Calculated properties

Sb2SSeTe in R3m, two-dimensional (2D) nanosheet, 2L | PBE+D3(BJ) | average nearest-neighbour interatomic distance 2.856 Å | vertical distance between the top and bottom atoms 16.39 Å | average interlayer spacing 9.525 Å